First-principles data

Li₆HgI₈ in No. 225 was studied in r2SCAN+rVV10 shifted to the HSE06 gap, where its absorption coefficient at 589 nm from direct transitions equals 0.082 per μm and its theoretical maximum power conversion efficiency of a 0.5 μm thick solar cell from direct absorption equals 13.7 %.